First-principles data

PBEsol ΔSCF on r2SCAN+rVV10 geometries gives a V atom (in C6H14O3V; bonded to 3 O, and to O of the surface) of the adsorbed product of the step O-H* + VO(OiPr)3 → O-VO(OiPr)2* + iPrOH on α-cristobalite SiO2(101) surface with 4.9 single silanol groups per nm² (θ = 0.61 nm⁻²) (remark: not checked against measurements; the product may have lower forms; less sure for a transition metal in a compound) a core-level V 2p3/2 binding-energy shift (relative to V bonded to 4 O in gaseous VO(OiPr)3) of 0.62 eV.